crystal, space group, system, theory, result, experiment
Ga3AsBi2, #119, -, DFT (r2SCAN), volume 28.7 Å³/atom, -
monoclinic Ag2CO3, -, biaxially strained by +1.5% in the (010) plane, Hartree-Fock, calculated band gap 10.28 eV, "unstrained Ag2CO3 (monoclinic, P21/m): band gap = 2.5 eV"